compound & symmetry & system & theory & result \\
\hline
CuVO3 & Im-3 & -3% isotropic strain within the (001) plane & PBEsol+DMFT & max. long-lived d moment (PM state) 0.604 Bohr magnetons; max. d-shell μ_inst 1.529 Bohr magnetons; effective mass enhancement 2.914 \\
Ru2In3Pb & Pmmm & - & PBEsol+DMFT & max. long-lived d moment (PM state) 0.104 Bohr magnetons; max. d-shell μ_inst 1.456 Bohr magnetons; effective mass enhancement 1.134 \\
Ta5Mn4Co & P4/mmm & under 16 GPa pressure & PBEsol+DMFT & max. long-lived d moment (PM state) 0.708 Bohr magnetons; max. d-shell μ_inst 1.730 Bohr magnetons; effective mass enhancement 1.685 \\
L12 VPd3 & - & uniaxially strained by +1.5% along [001] & PBEsol+DMFT & max. long-lived d moment (PM state) 1.708 Bohr magnetons; max. d-shell μ_inst 2.426 Bohr magnetons; effective mass enhancement 2.587 \\
CoPtCuAl6 & P4mm & - & PBEsol+DMFT & max. long-lived d moment (PM state) 0.173 Bohr magnetons; max. d-shell μ_inst 1.320 Bohr magnetons; effective mass enhancement 1.111 \\
Co5Fe2 & C2/m & - & PBEsol+DMFT & max. long-lived d moment (PM state) 1.554 Bohr magnetons; max. d-shell μ_inst 2.275 Bohr magnetons; effective mass enhancement 2.508 \\
FeNi3Si2 & P-6m2 & - & PBEsol+DMFT & max. long-lived d moment (PM state) 0.785 Bohr magnetons; max. d-shell μ_inst 1.808 Bohr magnetons; effective mass enhancement 1.795 \\
Ni3S & C2/m & sheared by +5.4% between the [010] and [100] axes & PBEsol+DMFT & max. long-lived d moment (PM state) 0.184 Bohr magnetons; max. d-shell μ_inst 1.023 Bohr magnetons; effective mass enhancement 1.708 \\
BaCaMnO4 & I4mm & - & PBEsol+DMFT & max. long-lived d moment (PM state) 2.928 Bohr magnetons; max. d-shell μ_inst 3.136 Bohr magnetons \\
Mg2Nb2Sc & I4/mmm & on the lattice of Mg2Hf2Sc & PBEsol+DMFT & max. long-lived d moment (PM state) 0.235 Bohr magnetons; max. d-shell μ_inst 1.863 Bohr magnetons; effective mass enhancement 1.157 \\
Ti6C3S2 & C2/m & -2% isotropic strain within the (100) plane & PBEsol+DMFT & max. long-lived d moment (PM state) 0.082 Bohr magnetons; max. d-shell μ_inst 1.560 Bohr magnetons; effective mass enhancement 1.133 \\
CaCdCu4O6 & Pmm2 & -0.5% isotropic strain within the (001) plane & PBEsol+DMFT & max. long-lived d moment (PM state) 0.833 Bohr magnetons; max. d-shell μ_inst 0.935 Bohr magnetons \\
Ca2CoNi3 & C2/m & - & PBEsol+DMFT & max. long-lived d moment (PM state) 0.644 Bohr magnetons; max. d-shell μ_inst 1.447 Bohr magnetons; effective mass enhancement 1.878 \\
NaRuBiSbO6 & R3 & +2.4% (0001) biaxial strain, out-of-plane dimension fixed & PBEsol+DMFT & max. long-lived d moment (PM state) 0.925 Bohr magnetons; max. d-shell μ_inst 1.395 Bohr magnetons \\
Ti5Ir6Cu & Immm & - & PBEsol+DMFT & max. long-lived d moment (PM state) 0.110 Bohr magnetons; max. d-shell μ_inst 1.561 Bohr magnetons; effective mass enhancement 1.093 \\
PdNi5 & P-62m & - & PBEsol+DMFT & max. long-lived d moment (PM state) 0.403 Bohr magnetons; max. d-shell μ_inst 1.044 Bohr magnetons; effective mass enhancement 2.498 \\